Computed values

Q: What does RPBE on r2SCAN geometries give for tantalum in an interstitial position in MoP (molybdenum phosphide) (#187) (remark: not checked against measurements; it pushes an atom of Mo off its site)?
A: The Ta defect formation energy (reference: elemental bulk Ta) is 6.59 eV.

Task: estimate the DD-PBE0 on r2SCAN geometries result for an additional Ge atom in phosphosilicate glass (PSG) containing one P atom for every eight Si atoms (charge 0, mean over cells' lowest sites) (remark: not checked against measurements; the glass is a bond-switching model).
Answer: insertion energy relative to an isolated Ge atom -1.77 eV

Q: What does r²SCAN give for a beryllium-on-silicon substitution in WSi2 (tungsten disilicide) (#139) (remark: not checked against measurements; may not be converged with the cell's size)?
A: The Be impurity formation energy, referenced to bulk Be and bulk Si is 0.18 eV.

Q: What does RPBE on rescaled r2SCAN geometries give for P trapped at a vacancy of Nb in NbSi2 (P6222) (P next to 4 Nb and 9 Si, host Si displaced off the lattice sites, including the vacancy's formation, P taken from P2 gas, removed Nb referred to the pure element) (remark: not checked against measurements)?
A: The energy of solution ΔE_sol (ZPE not included) is 3.58 eV and the energy of dissolution (r2SCAN ZPVE included) is 3.61 eV.

Task: estimate the r²SCAN result for an yttrium-on-nickel substitution in Ni2Si (dinickel silicide) (#62) (the lowest of the inequivalent sites) (remark: not checked against measurements).
Answer: Y impurity formation energy, referenced to bulk Y and bulk Ni 2.16 eV

Q: What does r²SCAN give for La on W's site in WC (P-6m2) (remark: not checked against measurements; may not be converged with the cell's size)?
A: The La impurity formation energy, referenced to bulk La and bulk W is 7.19 eV.

Task: estimate the r²SCAN result for a beryllium-on-titanium substitution in TiSi2 (titanium disilicide) (#70) (rich limits set by the pure elements or spontaneous vacancies, ignoring other compounds) (remark: not checked against measurements).
Answer: solution energy of Be under Ti-rich conditions, relative to bulk Be 4.01 eV and solution energy of Be under Si-rich conditions, relative to bulk Be 2.42 eV

Task: estimate the optB86b-vdW on r2SCAN geometries result for Li on Rh's site in RhAl (Pm-3m) (remark: not checked against measurements).
Answer: Li impurity formation energy, referenced to bulk Li and bulk Rh 1.61 eV

Task: estimate the r2SCAN+rVV10 on r2SCAN geometries result for gold interstitial in amorphous HfSiO4 (charge +3, Fermi level at mid-gap, mean over cells' lowest sites) (remark: not checked against measurements; a learned potential made the glass).
Answer: solution energy with respect to elemental bulk Au 5.72 eV and insertion energy relative to an isolated Au atom 1.90 eV

Task: estimate the r²SCAN result for a titanium-on-aluminum substitution in PtAl2 (platinum dialuminide) (#225) (rich limits set by the pure elements or spontaneous vacancies, ignoring other compounds) (remark: not checked against measurements).
Answer: solution energy of Ti under Pt-rich conditions, relative to bulk Ti -1.00 eV and solution energy of Ti under Al-rich conditions, relative to bulk Ti 0.45 eV

Task: estimate the RPBE on r2SCAN geometries result for a gold-on-titanium substitution in Ti3SiC2 (titanium silicon carbide) (#194) (the lowest of the inequivalent sites) (remark: not checked against measurements).
Answer: Au impurity formation energy, referenced to bulk Au and bulk Ti 4.19 eV

Q: What does r2SCAN+rVV10 give for one CO molecule in amorphous As2Se3 (at one cell's lowest site, centred 2.88 Å from the nearest atom of the undisturbed glass, closest contact O to Se 3.19 Å) (remark: not checked against measurements; a learned potential made the glass)?
A: The ΔE_sol (free gas → dissolved state, negative if exothermic) is -0.16 eV and the zero-point energy correction to the solution energy is 0.03 eV.